formula  system  theory  remark  ⁶⁷Zn quadrupolar coupling constant C_Q [MHz]
amorphous-phase InGaZnO4  Zn atom (bonded to 4 O at 1.87 to 2.14 Å), defect-free, melt-quenched sample 3  HSE06 on r2SCAN geometries  such values missed their lab check; a learned potential made the glass  -26.8